We ran DFT-r2SCAN on In₂N₄SnZn [I4̄2m, tetragonal] and found that its ρ is 6.71 g/cm³, its formation energy ΔE_cp relative to the most competing phases is 20 meV atom⁻¹ and its cohesive energy (E_coh) is 3.66 eV per atom.
When Ag₄As₂Ba [P4₂/mnm, tetragonal] is calculated with DFT-r2SCAN, the ρ is 7.91 g/cm³, the formation energy ΔE_cp relative to the most competing phases is 24 meV atom⁻¹, the cohesive energy (E_coh) is 3.15 eV per atom and the density of states at the Fermi energy is 0.18 per eV per atom.
When Ga₂GdIr₂ [P4/nmm, tetragonal] is calculated with DFT-r2SCAN, the ρ is 12.50 g/cm³, the formation energy ΔE_cp relative to the most competing phases is 1 meV atom⁻¹, the cohesive energy (E_coh) is 5.58 eV per atom and the density of states at the Fermi energy is 0.43 per eV per atom.
We ran DFT-r2SCAN on ordered GeTe₀.₅S₀.₅ [P2₁/m, monoclinic] and found that its ρ is 5.01 g/cm³, its formation energy ΔE_cp relative to the most competing phases is 106 meV atom⁻¹ and its cohesive energy (E_coh) is 3.32 eV per atom.
We ran r2SCAN+rVV10 on LaTeS [P4/nmm] (no spin) and found that its ρ is 6.12 g/cm³, its cohesive energy (E_coh) is 5.17 eV per atom and its density of states at the Fermi energy is 0.225 per eV per atom.
We ran DFT-r2SCAN on CaDy2Te4 [C2/m] and found that its ρ is 5.92 g/cm³ and its formation energy ΔE_cp relative to the most competing phases is 0 meV atom⁻¹. Measurements on CaDy2Te4 (rhombohedral) find a density of 6.08 g/cm³.
We ran DFT-r2SCAN on MnRu₆Si₅ [Cmmm, orthorhombic] and found that its ρ is 8.89 g/cm³, its formation energy ΔE_cp relative to the most competing phases is 7 meV atom⁻¹, its cohesive energy (E_coh) is 5.99 eV per atom and its density of states at the Fermi energy is 0.24 per eV per atom.
We ran DFT-r2SCAN on In₂K₃Te₄ [P1̄, triclinic] and found that its ρ is 3.66 g/cm³, its formation energy ΔE_cp relative to the most competing phases is 51 meV atom⁻¹ and its cohesive energy (E_coh) is 2.73 eV per atom.
We ran DFT-r2SCAN on Fe₃Ni₈ [C2/m, monoclinic] and found that its ρ is 8.85 g/cm³, its formation energy ΔE_cp relative to the most competing phases is 33 meV atom⁻¹, its cohesive energy (E_coh) is 4.75 eV per atom and its density of states at the Fermi energy is 0.81 per eV per atom.
We ran DFT-r2SCAN on Ba₅Zn₆ [Cmmm, orthorhombic] and found that its ρ is 4.90 g/cm³, its formation energy ΔE_cp relative to the most competing phases is 30 meV atom⁻¹, its cohesive energy (E_coh) is 1.90 eV per atom and its density of states at the Fermi energy is 0.93 per eV per atom.
We ran DFT-PBEsol on FeB-type YPt [Pnma] and found that its ρ is 11.01 g/cm³, its formation energy ΔE_cp relative to the most competing phases is -91 meV atom⁻¹ and its density of states at the Fermi energy is 0.57 per eV per atom.
When Al₆C₃N₂ [R3̄m, rhombohedral] is calculated with DFT-r2SCAN, the ρ is 3.15 g/cm³, the formation energy ΔE_cp relative to the most competing phases is 58 meV atom⁻¹ and the cohesive energy (E_coh) is 5.58 eV per atom. In the lab, it shows a density of 3.076 g/cm³ (X-ray density, X-ray diffraction).
When Ga [Fm-3m] is calculated with DFT-r2SCAN, the ρ is 6.49 g/cm³, the cohesive energy (E_coh) is 2.70 eV per atom and the density of states at the Fermi energy is 0.40 per eV per atom. Experiment gives Ga (Cmce) a cohesive energy of 276 kJ/mol (heat of atomization). Experiment gives Ga (complex, Cmce) a density of 5.91 g/cm³ (298 K).
When CoAs2O6 [P-31m] is calculated with r2SCAN+U, the ρ is 5.66 g/cm³ and the formation energy ΔE_cp relative to the most competing phases is -58 meV atom⁻¹.
We ran r2SCAN+rVV10 on S₄Se₄SiV₄ [I4̄m2, tetragonal] and found that its ρ is 4.58 g/cm³, its formation energy ΔE_cp relative to the most competing phases is 80 meV atom⁻¹, its cohesive energy (E_coh) is 4.61 eV per atom and its density of states at the Fermi energy is 0.16 per eV per atom.
When Ba₇Ir₆O₁₉ [C2/m, monoclinic] is calculated with DFT-r2SCAN, the ρ is 8.65 g/cm³, the formation energy ΔE_cp relative to the most competing phases is 1 meV atom⁻¹ and the cohesive energy (E_coh) is 5.37 eV per atom.